F diffusion along the coherent interface of W(001) with TiN(001), matched at 1:1 surface cells, rotated by 0°, TiN strained by 5.9% and 5.9% by RPBE (remark: the same calculation in r2SCAN missed its lab check; an idealized interface; metastable, as the host can rebuild around the defect) → energy of the F interstitial relative to the lowest-energy F configuration there 0.00 eV